baddeleyite-type HfO$_2$, scandium–tantalum complex ($\mathrm{Sc_{Hf}}$–$\mathrm{Ta_{Hf}}$), charge -1, spin 1/2, about C1 symmetry, nucleus: Ta with 7 O at 2.01 to 2.24 Å, part of the defect and with the most spin
functional: PBEsol on HSE06 geometries
remark: transition-metal guests' couplings missed their lab check; the orbital term is left out, and may be large; the isotropic part lacks core polarization
¹⁸¹Ta anisotropic hyperfine parameter b (A∥ = a + 2b): -61.3 MHz